First-principles data

trigonal C8H2I3NO4Pb (P31, no. 144)
functional: r2SCAN+rVV10
ab-plane hole mass: 2.2 mₑ
effective mass of holes in the c direction: 4.0 mₑ

triclinic KMnMo2O8 (P-1, no. 2)
functional: r2SCAN+U
hole mass mh at 2 degrees from [1−10]: 2.0 mₑ
hole mass mh at 15 degrees from [01−1]: 15 mₑ

monoclinic MgCd2O3 (Cc, no. 9)
functional: r2SCAN meta-GGA
m* of holes at 32° from the c-axis: 1.9 mₑ
mh* (32° from a*): 2.9 mₑ
b-axis hole mass mh,b: 3.3 mₑ

monoclinic K2NaScBr6 (P21/c, no. 14)
functional: r2SCAN+rVV10
m* of holes at 9° from the c-axis: 8.3 mₑ
b-axis hole mass mh,b: 15 mₑ
mh* (9° from a*): 15 mₑ

TlFeF6 (P-31c)
functional: r2SCAN+U
ab-plane hole mass: 4.7 mₑ
effective mass of holes in the c direction: 2.5 mₑ

monoclinic Li4ScSbO6 (C2, no. 5)
functional: r2SCAN meta-GGA
hole mass mh at 9 degrees from [101]: 1.4 mₑ
hole mass mh at 8 degrees from [10−1]: 5.0 mₑ
b-axis hole mass mh,b: 9.8 mₑ

tetragonal NaEuW2O8 (I-4, no. 82)
functional: r2SCAN meta-GGA
ab-plane hole mass: 3.2 mₑ
effective mass of holes in the c direction: 12 mₑ

monoclinic Cs2Zn4V4O15 (C2/c, no. 15)
functional: r2SCAN meta-GGA
effective hole mass parallel to a: 4.1 mₑ
b-axis hole mass mh,b: 23 mₑ

orthorhombic EuCuScSeS2 (Cmcm, no. 63)
functional: r2SCAN meta-GGA
effective hole mass parallel to a: 16 mₑ
b-axis hole mass mh,b: 45 mₑ

Sr3CaMnO6 (R-3c)
functional: r2SCAN+U
ab-plane hole mass: 16 mₑ
effective mass of holes in the c direction: 12 mₑ

hexagonal CsPrS2 (P63/mmc, no. 194)
functional: r2SCAN+rVV10
ab-plane hole mass: 1.2 mₑ
effective mass of holes in the c direction: 6.2 mₑ

orthorhombic ordered TiI2.5Br0.5 (Amm2, no. 38)
functional: r2SCAN+U+rVV10
effective hole mass parallel to a: 2.1 mₑ
b-axis hole mass mh,b: 5.1 mₑ
effective mass of holes in the c direction: 18 mₑ

rhombohedral Rb3La3NpSe8 (R-3m, no. 166)
functional: r2SCAN+rVV10
ab-plane hole mass: 3.3 mₑ
effective mass of holes in the c direction: 26 mₑ

tetragonal Ba2AgOsO6 (I4/m, no. 87)
functional: r2SCAN meta-GGA
ab-plane hole mass: 9.7 mₑ
effective mass of holes in the c direction: 14 mₑ

Ba2Mg2As3 (C2/m)
functional: r2SCAN+rVV10
b-axis hole mass mh,b: 0.34 mₑ
effective hole mass along the ab-plane normal: 0.99 mₑ
effective hole mass parallel to a: 8.0 mₑ

orthorhombic K2ZnGe2O6 (C2221, no. 20)
functional: r2SCAN meta-GGA
effective mass of holes in the c direction: 2.2 mₑ
effective hole mass parallel to a: 7.0 mₑ
b-axis hole mass mh,b: 11 mₑ

monoclinic CsCaVO4 (P21/m, no. 11)
functional: r2SCAN meta-GGA
b-axis hole mass mh,b: 12 mₑ
mh* (8° from a): 16 mₑ
hole effective mass at 8 degrees from the direction perpendicular to the ab plane: 25 mₑ

monoclinic SrPt4P6 (C2/c, no. 15)
functional: r2SCAN meta-GGA
mh* (16° from a): 0.36 mₑ
b-axis hole mass mh,b: 0.47 mₑ
hole effective mass at 16 degrees from the direction perpendicular to the ab plane: 0.88 mₑ

monoclinic Rb3AgNi2F9 (C2/m, no. 12)
functional: r2SCAN+U
hole mass mh at 3 degrees from [10−1]: 0.92 mₑ
hole mass mh at 23 degrees from [101]: 5.8 mₑ
b-axis hole mass mh,b: 8.4 mₑ

orthorhombic KLiWO4·H2O (Pbca, no. 61)
functional: r2SCAN meta-GGA
b-axis hole mass mh,b: 5.6 mₑ
effective hole mass parallel to a: 21 mₑ
effective mass of holes in the c direction: 41 mₑ

triclinic Cu2MnAsO6 (P1, no. 1)
functional: r2SCAN+U
m* of holes at 10° from the c-axis: 2.6 mₑ
mh* (14° from a): 3.4 mₑ
hole effective mass mh* at 9° from the b* axis: 16 mₑ

trigonal Cs2CeF6 (P-3m1, no. 164)
functional: r2SCAN meta-GGA
ab-plane hole mass: 8.8 mₑ
effective mass of holes in the c direction: 7.0 mₑ

rhombohedral Sr3InAlO6 (R-3c, no. 167)
functional: r2SCAN meta-GGA
ab-plane hole mass: 5.8 mₑ
effective mass of holes in the c direction: 4.0 mₑ

monoclinic C11H8FN3O (Pc, no. 7)
functional: r2SCAN+rVV10
b-axis hole mass mh,b: 1.7 mₑ
m* of holes at 3° from the c-axis: 7.8 mₑ

monoclinic Sr3WO6 (tristrontium tungstate) (P21/c, no. 14)
functional: r2SCAN meta-GGA
hole effective mass at 15 degrees from the direction perpendicular to the ab plane: 4.4 mₑ
b-axis hole mass mh,b: 4.5 mₑ
mh* (15° from a): 9.2 mₑ

hexagonal Ba3InRuIrO9 (P63mc, no. 186)
functional: r2SCAN meta-GGA
ab-plane hole mass: 6.0 mₑ
effective mass of holes in the c direction: 26 mₑ

monoclinic KLiMn(CO3)(PO4) (P21, no. 4)
functional: r2SCAN+U
b-axis hole mass mh,b: 4.8 mₑ
effective hole mass parallel to a: 31 mₑ

Fr2PtH4 (I4/mmm)
functional: r2SCAN+rVV10
ab-plane hole mass: 4.0 mₑ

rhombohedral Na3Ag3CdCl8 (R-3m, no. 166)
functional: r2SCAN meta-GGA
ab-plane hole mass: 5.7 mₑ
effective mass of holes in the c direction: 2.7 mₑ

YAlSe3 (Pm)
functional: r2SCAN+rVV10
hole effective mass at 3 degrees from the direction perpendicular to the ab plane: 0.32 mₑ
b-axis hole mass mh,b: 1.6 mₑ
mh* (3° from a): 3.5 mₑ

triclinic ScAsO4·H2O (P-1, no. 2)
functional: r2SCAN meta-GGA
effective mass of holes in the c direction: 4.4 mₑ
hole mass mh at 13 degrees from [110]: 7.5 mₑ
hole mass mh at 8 degrees from [1−10]: 19 mₑ

triclinic BiMgO(AsO4) (P-1, no. 2)
functional: r2SCAN meta-GGA
hole effective mass at 18° from the b axis: 0.96 mₑ
hole mass mh at 13 degrees from [1−1−1]: 2.5 mₑ
hole mass mh at 22 degrees from [111]: 4.1 mₑ